First-principles data

compound & symmetry & method & result \\
\hline
Sc4RhIn3 & P4/mmm & r2SCAN & plasma frequency 3.65 eV; RMS Fermi velocity 4.42 ×10⁵ m/s; product of resistivity and mean free path 18.5 ×10⁻¹⁶ Ω m²; lowest plasma frequency ω$_{p}$ 3.12 eV; maximum Drude plasma frequency 3.89 eV; best-axis ρλ 15.9 ×10⁻¹⁶ Ω m² \\
NiSn$_{4}$ & Fddd, No. 70 & r2SCAN & plasma frequency 4.38 eV; RMS Fermi velocity 6.43 ×10⁵ m/s; product of resistivity and mean free path 17.9 ×10⁻¹⁶ Ω m²; lowest plasma frequency ω$_{p}$ 4.16 eV; maximum Drude plasma frequency 4.57 eV; best-axis ρλ 17.1 ×10⁻¹⁶ Ω m² \\
Y4Pt3Ag & Pm & r2SCAN & plasma frequency 3.44 eV; RMS Fermi velocity 4.08 ×10⁵ m/s; product of resistivity and mean free path 18.0 ×10⁻¹⁶ Ω m²; lowest plasma frequency ω$_{p}$ 2.73 eV; maximum Drude plasma frequency 3.87 eV; best-axis ρλ 14.3 ×10⁻¹⁶ Ω m² \\
PtSr$_{2}$Zn$_{2}$ & C2/m, No. 12 & r2SCAN & plasma frequency 3.31 eV; RMS Fermi velocity 4.28 ×10⁵ m/s; product of resistivity and mean free path 21.2 ×10⁻¹⁶ Ω m²; lowest plasma frequency ω$_{p}$ 2.78 eV; maximum Drude plasma frequency 3.78 eV; best-axis ρλ 16.9 ×10⁻¹⁶ Ω m² \\
AlCa$_{2}$Ge$_{3}$Pt$_{4}$ & P-4m2, No. 115 & r2SCAN & plasma frequency 4.44 eV; RMS Fermi velocity 5.12 ×10⁵ m/s; product of resistivity and mean free path 13.3 ×10⁻¹⁶ Ω m²; lowest plasma frequency ω$_{p}$ 2.88 eV; maximum Drude plasma frequency 5.04 eV; best-axis ρλ 10.1 ×10⁻¹⁶ Ω m² \\
Ge$_{2}$Sc$_{7}$Te$_{2}$ & Imm2, No. 44 & r2SCAN & plasma frequency 1.32 eV; RMS Fermi velocity 1.70 ×10⁵ m/s; product of resistivity and mean free path 54.6 ×10⁻¹⁶ Ω m²; lowest plasma frequency ω$_{p}$ 0.99 eV; maximum Drude plasma frequency 1.58 eV; best-axis ρλ 44.0 ×10⁻¹⁶ Ω m² \\
Cu$_{2}$EuSn$_{2}$ & C2/m, No. 12 & r2SCAN & plasma frequency 4.19 eV; RMS Fermi velocity 5.08 ×10⁵ m/s; product of resistivity and mean free path 15.1 ×10⁻¹⁶ Ω m²; lowest plasma frequency ω$_{p}$ 3.60 eV; maximum Drude plasma frequency 4.59 eV; best-axis ρλ 13.1 ×10⁻¹⁶ Ω m² \\
Ge$_{2}$RhY & R-3m, No. 166 & r2SCAN & plasma frequency 4.62 eV; RMS Fermi velocity 6.04 ×10⁵ m/s; product of resistivity and mean free path 14.6 ×10⁻¹⁶ Ω m²; lowest plasma frequency ω$_{p}$ 4.07 eV; maximum Drude plasma frequency 4.87 eV; best-axis ρλ 13.3 ×10⁻¹⁶ Ω m² \\
RbMn5Se8 & C2/m & r2SCAN & plasma frequency 1.59 eV; RMS Fermi velocity 2.17 ×10⁵ m/s; product of resistivity and mean free path 48.3 ×10⁻¹⁶ Ω m²; lowest plasma frequency ω$_{p}$ 1.28 eV; maximum Drude plasma frequency 1.95 eV; best-axis ρλ 37.8 ×10⁻¹⁶ Ω m² \\
Pd$_{7}$Si$_{2}$Sr$_{3}$ & R-3m, No. 166 & r2SCAN & plasma frequency 3.29 eV; RMS Fermi velocity 4.51 ×10⁵ m/s; product of resistivity and mean free path 21.8 ×10⁻¹⁶ Ω m²; lowest plasma frequency ω$_{p}$ 2.80 eV; maximum Drude plasma frequency 4.11 eV; best-axis ρλ 15.7 ×10⁻¹⁶ Ω m² \\
Ga$_{7}$Sn & I4/mmm, No. 139 & r2SCAN & plasma frequency 10.98 eV; RMS Fermi velocity 15.8 ×10⁵ m/s; product of resistivity and mean free path 6.69 ×10⁻¹⁶ Ω m²; lowest plasma frequency ω$_{p}$ 10.39 eV; maximum Drude plasma frequency 11.27 eV; best-axis ρλ 6.32 ×10⁻¹⁶ Ω m² \\
CoFe$_{6}$ & R-3, No. 148 & r2SCAN & plasma frequency 6.15 eV; RMS Fermi velocity 5.10 ×10⁵ m/s; product of resistivity and mean free path 9.02 ×10⁻¹⁶ Ω m²; lowest plasma frequency ω$_{p}$ 6.11 eV; maximum Drude plasma frequency 6.22 eV; best-axis ρλ 8.97 ×10⁻¹⁶ Ω m² \\
AuBe$_{12}$ & I4/mmm, No. 139 & r2SCAN & plasma frequency 4.65 eV; RMS Fermi velocity 5.67 ×10⁵ m/s; product of resistivity and mean free path 14.0 ×10⁻¹⁶ Ω m²; lowest plasma frequency ω$_{p}$ 4.37 eV; maximum Drude plasma frequency 5.16 eV; best-axis ρλ 11.9 ×10⁻¹⁶ Ω m² \\
Ba2Mn2PuN6 & R-3m & r2SCAN & plasma frequency 0.60 eV; RMS Fermi velocity 1.32 ×10⁵ m/s; product of resistivity and mean free path 222 ×10⁻¹⁶ Ω m²; lowest plasma frequency ω$_{p}$ 0.08 eV; maximum Drude plasma frequency 0.73 eV; best-axis ρλ 150 ×10⁻¹⁶ Ω m² \\
Co$_{2}$Ti$_{2}$Zr & Cmc2$_{1}$, No. 36 & r2SCAN & plasma frequency 2.35 eV; RMS Fermi velocity 1.95 ×10⁵ m/s; product of resistivity and mean free path 18.8 ×10⁻¹⁶ Ω m²; lowest plasma frequency ω$_{p}$ 1.93 eV; maximum Drude plasma frequency 2.99 eV; best-axis ρλ 12.1 ×10⁻¹⁶ Ω m² \\
Ta4FeGe3 & I4/mcm & r2SCAN & plasma frequency 2.46 eV; RMS Fermi velocity 2.95 ×10⁵ m/s; product of resistivity and mean free path 26.1 ×10⁻¹⁶ Ω m²; lowest plasma frequency ω$_{p}$ 2.21 eV; maximum Drude plasma frequency 2.90 eV; best-axis ρλ 21.2 ×10⁻¹⁶ Ω m² \\
K2Al(IO3)6 & R-3 & r2SCAN & plasma frequency 0.47 eV; RMS Fermi velocity 0.70 ×10⁵ m/s; product of resistivity and mean free path 184 ×10⁻¹⁶ Ω m²; lowest plasma frequency ω$_{p}$ 0.33 eV; maximum Drude plasma frequency 0.52 eV; best-axis ρλ 156 ×10⁻¹⁶ Ω m² \\
ordered Hf$_{0.5}$Zr$_{0.5}$Pt$_{3}$ & P4/mmm, No. 123 & r2SCAN & plasma frequency 2.20 eV; RMS Fermi velocity 7.14 ×10⁵ m/s; product of resistivity and mean free path 80.5 ×10⁻¹⁶ Ω m²; lowest plasma frequency ω$_{p}$ 2.20 eV; maximum Drude plasma frequency 2.21 eV; best-axis ρλ 80.4 ×10⁻¹⁶ Ω m² \\
BIr$_{2}$Mg$_{2}$ & Cmmm, No. 65 & r2SCAN & plasma frequency 4.76 eV; RMS Fermi velocity 8.96 ×10⁵ m/s; product of resistivity and mean free path 19.7 ×10⁻¹⁶ Ω m²; lowest plasma frequency ω$_{p}$ 3.64 eV; maximum Drude plasma frequency 5.55 eV; best-axis ρλ 15.1 ×10⁻¹⁶ Ω m² \\
IrLa$_{2}$Pd$_{3}$Si$_{4}$ & P-4m2, No. 115 & r2SCAN & plasma frequency 3.77 eV; RMS Fermi velocity 4.27 ×10⁵ m/s; product of resistivity and mean free path 15.9 ×10⁻¹⁶ Ω m²; lowest plasma frequency ω$_{p}$ 1.72 eV; maximum Drude plasma frequency 4.45 eV; best-axis ρλ 11.5 ×10⁻¹⁶ Ω m² \\
BrHg$_{2}$In & Cmcm, No. 63 & r2SCAN+rVV10 & plasma frequency 2.66 eV; RMS Fermi velocity 8.39 ×10⁵ m/s; product of resistivity and mean free path 62.9 ×10⁻¹⁶ Ω m²; lowest plasma frequency ω$_{p}$ 1.21 eV; maximum Drude plasma frequency 3.23 eV; best-axis ρλ 46.0 ×10⁻¹⁶ Ω m² \\
Bi$_{5}$SbY$_{6}$ & C2/m, No. 12 & r2SCAN+rVV10 & plasma frequency 2.18 eV; RMS Fermi velocity 6.96 ×10⁵ m/s; product of resistivity and mean free path 74.0 ×10⁻¹⁶ Ω m²; lowest plasma frequency ω$_{p}$ 2.17 eV; maximum Drude plasma frequency 2.19 eV; best-axis ρλ 72.7 ×10⁻¹⁶ Ω m² \\
MgNi$_{2}$Zn$_{2}$ & P4/mbm, No. 127 & r2SCAN & plasma frequency 5.18 eV; RMS Fermi velocity 6.39 ×10⁵ m/s; product of resistivity and mean free path 12.2 ×10⁻¹⁶ Ω m²; lowest plasma frequency ω$_{p}$ 4.45 eV; maximum Drude plasma frequency 5.51 eV; best-axis ρλ 11.2 ×10⁻¹⁶ Ω m² \\
La$_{3}$OSc & Pm-3m, No. 221 & r2SCAN+rVV10 & plasma frequency 4.12 eV; RMS Fermi velocity 4.56 ×10⁵ m/s; product of resistivity and mean free path 13.7 ×10⁻¹⁶ Ω m² \\
Rh2CuSn & P4/mmm & r2SCAN & plasma frequency 3.68 eV; RMS Fermi velocity 3.97 ×10⁵ m/s; product of resistivity and mean free path 16.4 ×10⁻¹⁶ Ω m²; lowest plasma frequency ω$_{p}$ 3.52 eV; maximum Drude plasma frequency 3.98 eV; best-axis ρλ 15.4 ×10⁻¹⁶ Ω m² \\
antimony (Sb) & Cmce, No. 64 & r2SCAN+rVV10 & plasma frequency 1.70 eV; RMS Fermi velocity 6.52 ×10⁵ m/s; product of resistivity and mean free path 117 ×10⁻¹⁶ Ω m²; lowest plasma frequency ω$_{p}$ 1.59 eV; maximum Drude plasma frequency 1.84 eV; best-axis ρλ 98.7 ×10⁻¹⁶ Ω m² \\
AgBaIn$_{2}$ & Cmcm, No. 63 & r2SCAN & plasma frequency 3.89 eV; RMS Fermi velocity 6.05 ×10⁵ m/s; product of resistivity and mean free path 20.8 ×10⁻¹⁶ Ω m²; lowest plasma frequency ω$_{p}$ 3.45 eV; maximum Drude plasma frequency 4.31 eV; best-axis ρλ 17.1 ×10⁻¹⁶ Ω m² \\
Ge$_{5}$Si$_{2}$Sr$_{4}$ & P2/m, No. 10 & r2SCAN & plasma frequency 3.00 eV; RMS Fermi velocity 4.38 ×10⁵ m/s; product of resistivity and mean free path 26.9 ×10⁻¹⁶ Ω m²; lowest plasma frequency ω$_{p}$ 2.67 eV; maximum Drude plasma frequency 3.45 eV; best-axis ρλ 21.7 ×10⁻¹⁶ Ω m² \\
MoV$_{2}$W$_{4}$ & P1, No. 1 & r2SCAN & plasma frequency 6.02 eV; RMS Fermi velocity 6.89 ×10⁵ m/s; product of resistivity and mean free path 9.99 ×10⁻¹⁶ Ω m²; lowest plasma frequency ω$_{p}$ 5.79 eV; maximum Drude plasma frequency 6.29 eV; best-axis ρλ 9.49 ×10⁻¹⁶ Ω m² \\
Pd$_{2}$SiZr & Cmcm, No. 63 & r2SCAN & plasma frequency 3.70 eV; RMS Fermi velocity 3.75 ×10⁵ m/s; product of resistivity and mean free path 14.7 ×10⁻¹⁶ Ω m²; lowest plasma frequency ω$_{p}$ 3.06 eV; maximum Drude plasma frequency 4.07 eV; best-axis ρλ 13.0 ×10⁻¹⁶ Ω m² \\
Ca$_{2}$Si$_{3}$Zn$_{6}$ & P-62m, No. 189 & r2SCAN & plasma frequency 3.16 eV; RMS Fermi velocity 5.96 ×10⁵ m/s; product of resistivity and mean free path 31.0 ×10⁻¹⁶ Ω m²; lowest plasma frequency ω$_{p}$ 2.29 eV; maximum Drude plasma frequency 4.41 eV; best-axis ρλ 16.7 ×10⁻¹⁶ Ω m² \\
Pd4CuIn & C2/m & r2SCAN & plasma frequency 5.96 eV; RMS Fermi velocity 7.57 ×10⁵ m/s; product of resistivity and mean free path 10.8 ×10⁻¹⁶ Ω m²; lowest plasma frequency ω$_{p}$ 5.72 eV; maximum Drude plasma frequency 6.11 eV; best-axis ρλ 9.89 ×10⁻¹⁶ Ω m² \\